DFT results

PBE0 gives an indium dopant on a germanium site (In_Ge) (6-fold site) in SrGe2O5 [No. 15] (1 of 8 replaced) (remark: doubtful: the run may have ended in a false, metastable or unconverged electronic or spin state) a calculated widest gap in the density of states around EF of 3.364 eV, a calculated ε(lowest unoccupied) − ε(highest occupied) of 0.000 eV and a highest spin moment of any atom of 0.302 μB.
HSE12 predicts that a boron dopant on an aluminum site (B_Al) in B2 cobalt aluminide (12.5% B doping) (remark: doubtful: the k-mesh, or the interpolation on it, may be too coarse) has an electronic density of states near the Fermi level (within about 0.4 eV) of 0.219 states/eV per atom.
rSCAN gives a neutral platinum vacancy defect (Vac_Pt) (next to 1 Al, 2 Ge, 4 Pt and 4 Sc) in scandium platinum aluminum germanide Sc2Pt4AlGe [No. 38] (supercell size: 24 atoms, reference: pure elements) (remark: doubtful: it includes the strain energy of another functional's geometry) a defect formation energy of 2.18 eV.
HSE gives In4SiS4 [No. 9] a calculated widest gap in the density of states around EF of 1.092 eV and a calculated ε(lowest unoccupied) − ε(highest occupied) of 1.092 eV.